Simulation summary

When Heusler Pd$_{2}$HfSn is calculated with DFT (r2SCAN), the share of sunlight that a flat surface absorbs is 50 %, the plasmonic quality −ε1/ε2 at 633 nm is 0.00, the reflectance at 633 nm is 53 % and the transmittance of daylight through a film 10 nm thick is 29 %.
When tetragonal SrPd$_{2}$Ge$_{2}$ in I4/mmm is calculated with DFT (r2SCAN), the share of sunlight that a flat surface absorbs is 40 %, the plasmonic quality −ε1/ε2 at 532 nm is 0.31, the reflectance at 532 nm is 44 %, the transmittance of daylight through a film 10 nm thick is 50 % and the contrast of the reflectance between polarisations at 532 nm is 26 points.